Computed values

Q: What does HSE06@PBE give for the (0 1 0) facet of CdHgZnS3 (Cm, no. 8) (8.1-Å-thick slab)?
A: The electron affinity is 4.3 eV.

Task: estimate the LDA result for the (110) surface of anatase IrO2 (I41/amd) (5.5 Å film).
Answer: electron affinity 5.7 eV

Task: estimate the LDA result for a nanosheet of BiSbO2Br2.
Answer: electron affinity 5.3 eV

Task: estimate the PBEsol result for the (100) surface of Ga4AlSb5 (Imm2) (4.3 Å film).
Answer: electron affinity 3.9 eV